First-principles data

rhombohedral Bi2Au3KRb2 (R-3m)
functional: DFT-PBEsol
electron effective mass: 0.24 m0

trigonal CaSrNBr (P-3m1)
functional: r2SCAN+rVV10+SOC
electron effective mass: 0.74 m0